Simulation summary

A bismuth atom occupying a vanadium lattice site (Bi_V) (site 1 of 3) in V₅S₈ in #12 (substituted fraction x = 1/10) was studied in r²SCAN, where its lattice constant a equals 12.16 Å, its lattice constant b equals 6.947 Å, its lattice constant c equals 8.342 Å, its mean distance from the doped site to its 6 nearest neighbours equals 2.737 Å and its change in volume per atom equals 12.73 %.
Ba₂MnSi₃ in #69 was studied in r²SCAN, where its density equals 4.298 g/cm³, its mean distance to the nearest neighbour equals 2.788 Å, its lattice constant a equals 8.512 Å, its lattice constant b equals 10.18 Å, its lattice constant c equals 14.77 Å and its mean distance from Mn to its 3 nearest neighbours equals 2.503 Å.
A sodium atom occupying a strontium lattice site (Na_Sr) in SrMg₂Bi₂ in #2 (substituted fraction x = 1/5) was studied in r²SCAN, where its lattice constant a equals 4.689 Å, its lattice constant b equals 4.686 Å, its lattice constant c equals 7.533 Å, its mean distance from the doped site to its 6 nearest neighbours equals 3.584 Å and its change in volume per atom equals -1.433 %.
The neutral niobium vacancy (V_Nb) in Nb₆Mn₃O₁₁ in #164 (cell size N_atoms = 40) was studied in PBEsol (remark: not the ground state), where its net spin moment of the cell equals 28.99 μB and its largest spin moment on one atom equals 4.198 μB.
Within HISS, the (001) surface plane of PtCu₆ in #139 (thickness t = 11.4 Å) is found to have a work function of 4.2 eV.
Mg2Cd2TeSe3 in C2 was studied in HSE06, where its transverse speed of sound in a polycrystal equals 1.885 km/s and its elastic Debye temperature equals 204.7 K.
Zr2CuZn6 in P-3m1 was studied in HSE06, where its density of states within about 0.2 eV of the Fermi level equals 0.435 states/eV per atom.
Within HSE06, CaLaNi₄Ge₂ in #187 is found to have a density of states within about 0.4 eV of the Fermi level of 0.474 states/eV per atom.
Within HSE06, the (010) surface of Ga2SSe2 in Cm (11.3 Å film) is found to have a surface energy of 0.3 J/m2.
A two-dimensional (2D) nanosheet of ZnBi₂F₁₂ in #2 (thickness of 2 layers) was studied in rVV10, where its electron affinity equals 8.6 eV.
thortveitite-type Sc₂Ge₂O₇ was studied in HSEsol, where its calculated band gap equals 6.2 eV.
Within PBEsol, the (100) surface of Pt4Ag in C2/m (12.2 Å film) is found to have a work function of 5.6 eV.
Within HSE06, the neutral titanium vacancy (V_Ti) (site 2 of 2) in Zr₄Ti₃N₇ in #2 (cell size N_atoms = 28) is found to have a density of states within about 0.4 eV of the Fermi level of 0.243 states/eV per atom.
Within r²SCAN+rVV10+SOC, Ta₂WC₃ in #139 (remark: doubtful: it includes the strain energy of another functional's geometry) is found to have a formation energy of -0.4 eV/atom.
The (311) surface plane of L12 FePd₃ (thickness t = 3.5 Å) was studied in HSE03 (remark: doubtful: the cells may be in different spin or electronic states, so their differences needn't come from the stated change), where its work function equals 4.3 eV.
A tellurium atom occupying an iodine lattice site (Te_I) in Sr₂OI₂ in #72 (substituted fraction x = 1/12) was studied in PBEsol, where its net spin moment of the cell equals 1 μB and its largest spin moment on one atom equals 0.521 μB.